Computed values

* ordered In0.4Al0.6As (space group C2, no. 5), neutral In_As defect (site 3 of 3), 40-atom cell: PBE0 theoretical gap between filled and empty levels 1.230 eV
* Mo4S3Se3Te2 (space group P3m1), Sb substituting for Mo (site 2 of 4), 25% Sb: r²SCAN+D3(BJ) theoretical gap between filled and empty levels 0.000 eV